DFT results

We ran optB88-vdW on a neutral molybdenum vacancy (V<sub>Mo</sub>) in Al3 Mo1 Ru4 (space group P4/mmm, #123) (supercell size: 32 atoms, reference: pure elements) (remark: doubtful: it includes the strain energy of another functional's geometry) and found that its defect formation energy is 3.27 eV.
When a neutral carbon vacancy (V<sub>C</sub>) in C1 Ge1 Ti2 (space group R-3m, #166) (supercell size: 28 atoms, reference: pure elements) is calculated with LDA (remark: doubtful: it includes the strain energy of another functional's geometry), the defect formation energy is 3.03 eV.
We ran r2SCAN+rVV10 on the (100) surface of VCr7 (space group I4/mmm) (8.0 Å film) and found that its density of states within about 0.2 eV of the Fermi level is 0.863 states/eV per atom.
When InAl4P2As3 (space group Imm2) is calculated with MACE-MPA-0+D3(BJ) (machine-learned potential), the energy of formation is -0.42 eV per atom.
We ran optB88-vdW on a zinc-for-aluminum substitution (Zn<sub>Al</sub>) (next to 6 Ni) in Al9 Cu2 Ni2 Pt2 (space group P-3m1, #164) (1 in every 27 substituted) (remark: doubtful: it includes the strain energy of another functional's geometry) and found that its substitution energy is 0.76 eV.
When LaCu2Zn2 (space group I4/mmm) is calculated with r2SCAN-L, the density of states within about 0.4 eV of the Fermi level is 0.656 states/eV per atom.
We ran r²SCAN on Ta6VC7 (space group R-3m) and found that its energy of formation is -0.70 eV per atom.
When Hf1 La1 Rh2 (space group P4/mmm, #123) is calculated with r2SCAN+SOC, the volume is 19.8 Å³ per atom.